DFT results

With r²SCAN, we obtain for SnGaN2 (R-3m) (pressurized to 7.5 GPa) a lattice constant a of 3.173 angstrom, a unit-cell parameter c of 15.69 angstrom, a volumetric mass density of 7.886 g/cm3, a mean distance to the closest neighbouring atom of 2.212 angstrom and an average Ga-site bond length (6 nearest neighbors) of 2.171 angstrom. With PBE, we obtain for Li2NaAs (Fm-3m) an average volume per atom of 16.8 A^3/atom.